We ran AK13 on Sn2HgZn2Te5 (R3m) and found that its m_e* is 0.82 m₀. When Cd3Be3SSe5 (Cm) is calculated with DFT-PBEsol, the m_e* is 0.16 m₀. When Pb2CaB2Se6 (C2/m) is calculated with N12, the m_e* is 0.30 m₀. We ran TM on Sr3Ga3Ge2TaO14 (P321) and found that its m_e* is 0.41 m₀. When Be2Zn3S3Te2 (R3m) (strained +1.8% in shear between [0001] and [1-100]) is calculated with DFT-r2SCAN, the m_e* is 0.24 m₀. When Cu2CdSiS2Se2 (C2) (strained +0.75% in shear between [100] and [010]) is calculated with DFT-r2SCAN, the m_e* is 0.16 m₀. When C7H10NO5P (P-1) (2 GPa) is calculated with optB86b-vdW, the m_e* is 2.42 m₀. We ran DFT-PBEsol on K2ZrPoO6 (Fm-3m) and found that its m_e* is 0.33 m₀. When a 2D slab of ordered In0.75Ga0.25Te is calculated with DFT (LDA), the m_e* is 0.15 m₀. We ran SCAN+rVV10 on half-Heusler TiNiPb and found that its m_e* is 0.82 m₀. When ordered HfMo0.5W0.5O5 (Pm) ((001)-plane biaxial strain: +0.5%) is calculated with DFT-r2SCAN, the m_e* is 0.96 m₀. When C10H12N2O4 (P-1) is calculated with MGGAC (remark: doubtful), the m_e* is 3.44 m₀. When ordered Li0.5Na0.5BiSe2 (P2/m) is calculated with DFT-PBEsol, the m_e* is 0.17 m₀. We ran DFT-r2SCAN on SrB2O4 (Cccm) and found that its m_e* is 0.88 m₀. When C8H7BrO2 (P-1) is calculated with r²SCAN+D3(BJ) (remark: doubtful), the m_e* is 6.24 m₀. When MgZrTe2 (P63/mmc) is calculated with WC (remark: doubtful), the m_e* is 0.64 m₀. When GaB4As3PSb (P1) ((100)-plane biaxial strain: +2%) is calculated with DFT-PBEsol (remark: doubtful), the m_e* is 0.32 m₀. We ran SCC-DFTB+LJ (tight binding) on C28H14O6 (P21/c) (4 GPa) (remark: doubtful) and found that its m_e* is 8.15 m₀. When Y2ScAlO6 (C2/m) is calculated with DFT-HSE06, the m_e* is 0.87 m₀. We ran DFT-r2SCAN on ordered Ca2NCl0.5I0.5 (R-3m) and found that its m_e* is 0.57 m₀. When TaVO5 (Pmc21) is calculated with LAK, the m_e* is 1.89 m₀. When LiSr2AgP2 (P-6m2) is calculated with SOGGA11, the m_e* is 0.09 m₀. We ran DFT-PBEsol on SrCu2O2 (I41/amd) ((100)-plane biaxial strain: -2%) and found that its m_e* is 0.38 m₀. We ran rVV10 on C14H4Br10 (P-1) (2 GPa) and found that its m_e* is 0.60 m₀.